formula; space group; system; functional; remark; result
amorphous 3:1:2 indium-gallium-zinc oxide; -; "In atom (bonded to 5 O; 3.22 Å from the defect) at an O vacancy (charge 0; the missing O was bonded to 2 In and 2 Zn; nearest metals Zn at 1.7 Å, In at 2.0 Å, Zn at 2.3 Å, In at 2.5 Å and In at 3.2 Å)"; LAK on r2SCAN geometries; "such values missed their lab check, which had only other elements; a learned potential made the glass; it may ionize in a larger cell"; indium-115 quadrupolar coupling C_Q -304 MHz
formation of NH* and OH* from NH2* and O* on the Si-terminated (011) facet of PtSi (unit cell with b < a < c); -; -; rev-vdW-DF2; "not checked against measurements; the surface itself rearranges"; reaction energy at infinite separation of the adsorbed species 0.33 eV
amorphous 4:1:1 indium-gallium-zinc oxide; -; O atom (neighbours Ga at 1.95 Å (which has 5 O), In at 2.15 Å (6 O), In at 2.19 Å (5 O), In at 2.31 Å (6 O)), sample 2, generated by quenching, no defect introduced, smeared by 1 eV, energy axis anchored to the peak position measured for ZnO; LAK with a full core hole on r2SCAN geometries; "such values missed their lab check; a learned potential made the glass"; "oxygen K-edge XAS onset (0.25 Mb cross-section threshold) 532.05 eV; centroid energy of the O K-edge absorption spectrum between 528 and 548 eV 538.32 eV; E_peak (O K-edge XAS, peak 1 of 2) 533.5 eV; E_peak (O K-edge XAS, 2nd of 2 peaks) 539.0 eV"
Si0.5Ge0.5(100), with OH on each dimer's Si and H on its Ge, on alternate sides of the row; -; band of the Ge-H stretch of GeH bonded to three Si (one mode per cell), 1.2 nm² cell; r2SCAN+rVV10; one random arrangement of the alloy; "average bond length for the stretching mode 1.544 Å; Cartesian force constant of the bonded pair projected onto the bond axis 14.6 eV/Å²"
Mo(N(CH3)2) adsorbed on Mo(110) precovered with 10.7 O per nm²; -; cell cross-section 1.12 nm^2; RPBE//rev-vdW-DF2; "the same calculation in rev-vdW-DF2 missed its lab check on clean surfaces; the layer rearranges into a higher form than its reference, and a lower one may exist; the layer has a lower arrangement that the search missed"; "ΔE_form (ref. Mo(s), CH4(g), NH3(g), H2(g)) 3.45 eV; coverage-induced change in adsorption energy from the clean surface (positive if weaker) 0.57 eV"
reaction Ir(hfac)(CO)2* → Ir(CF3C(O)CC(CF3)O)(CO)2* + H* on Ir(211); -; hfac: hexafluoroacetylacetonate; optB88-vdW//rev-vdW-DF2; this method puts whole depositions too far uphill; reaction energy at infinite separation of the adsorbed species -0.03 eV
Si; -; interstitial Cd, charge +1, spin 1/2, about Td symmetry, nucleus: Si with 4 Si at 2.35 to 2.36 Å, 4.55 Å from the atom with the most spin, mean of 12 alike; PBEsol on HSE06 geometries; "this charge is never the stable one; probably depends on the cell's size"; integrated spin magnetization in the atom's Voronoi volume 0.010 electrons
zircon (ZrSiO4); -; interstitial Cu; r2SCAN; -; "closest copper–oxygen distance, charge state +3 1.90 Å; closest copper–oxygen distance, charge state +2 1.86 Å; closest copper–oxygen distance, charge state 0 1.96 Å; closest copper–oxygen distance, charge state -1 2.09 Å"
Pd adatom on the Pd/Si-terminated (11-21) surface of Fe2P-type Pd2Si; -; as-cleaved surface cell kept, top atoms shifted to the lowest minimum found; RPBE; "not checked against measurements; the crystal distorts easily, so it may depend on the cell"; 300 °C effective formation energy referred to the bulk crystal at stoichiometry 0.64 eV
am-InGaZnO4; -; "O atom (neighbours Zn at 1.90 Å (which has 3 O), Zn at 2.00 Å (4 O), In at 2.17 Å (5 O); 2.03 Å from the defect) at an O vacancy (charge +2; the missing O was bonded to 1 In and 3 Zn; nearest metals Zn at 2.2 Å, In at 2.2 Å, Zn at 2.4 Å, Zn at 2.5 Å and Zn at 3.3 Å)"; LAK on r2SCAN geometries; "such values missed their lab check; a learned potential made the glass"; "oxygen-17 quadrupolar coupling C_Q 2.11 MHz; η (EFG) 0.71"
gaseous AlEt3; -; name: triethylaluminium; B2GP-PLYP-D3(BJ)//ωB97X-D3(BJ); -; "vertical ionization energy 8.95 eV; IE_ad 8.16 eV"
indium gallium oxide (amorphous, 1 In per 1 Ga); -; "O atom (bonded to 2 In and 1 Ga; 3.50 Å from the defect) at an O vacancy (charge 0; the missing O was bonded to 1 In and 2 Ga; nearest metals Ga at 1.6 Å, In at 2.2 Å, Ga at 3.1 Å, Ga at 3.7 Å and In at 3.8 Å)"; HSE06 on r2SCAN geometries; "such values missed their lab check; a learned potential made the glass"; oxygen-17 quadrupolar coupling C_Q 5.54 MHz
gas-phase reaction Al(C2H5)Br2 → Al(CH2)Br2 + CH3; -; -; RPBE//PBE0-D3(BJ); not checked against measurements; ΔHr(T = 298 K) 315.3 kJ mol⁻¹
monoclinic HfO2; P21/c; vacancy of O, on the O site with 4 Hf neighbours at a mean 2.20 Å, net spin 0 μB at charge 0 and 1 μB at charge -1; HISS + one-dimensional multiphonon theory with HSE06 coupling; such values missed their lab check badly, and real capture can be far faster; electron capture cross-section σn at room temperature via direct multiphonon emission, defect charge q = 0 before capture 4.5e-15 cm²
non-crystalline SiCN hydrogenated to 39 at.% H (cell formula Si36N22C28H54); -; one NO molecule, guest at the saddle point, in the migration bottleneck of one glass model, centred 2.06 Å from the nearest atom before gas insertion, tightest contact N to H 2.21 Å; r2SCAN+rVV10; "the glass is a bond-switching model; the search can miss sites where the gas takes an electron or reacts; the barrier is only a lower bound for its path; the top is approximate, as no saddle converged"; "net AIM charge on the molecule -0.08 e; integrated spin density on the molecule divided by the free-molecule value 0.97; intramolecular bond distance 1.170 Å; maximum displacement d_max of any glass atom 0.72 Å; strain energy E_strain of the host glass 0.11 eV"
Q³ α-cristobalite SiO2(101) surface (4.9 SiOH nm⁻²); -; "band of the C-N stretch of N bonded to C and Mo (mixed with the skeletal bend at C bonded to three C and N; Mo-N stretch of N bonded to C and Mo; one mode per cell) at the reacting site after the step O-H* + Mo(NtBu)2(NMe2)2 → O-Mo(NtBu)2(NMe2)* + HNMe2, supercell cross-section 1.6 nm²"; r2SCAN+rVV10; "such values missed their lab check in r2SCAN+rVV10; the product may have lower forms"; "ω_harm 1261 cm^-1; harmonic freq. (deuterated, H → D) 1262 cm^-1"